First-principles data

At the HSE06 level, a sheet of MnBi2Te4 shows an electron affinity of 3.77 eV.
According to BLYP, a 2D sheet of Ga4TeSeS2 (remark: doubtful) has an electron affinity of 4.57 eV.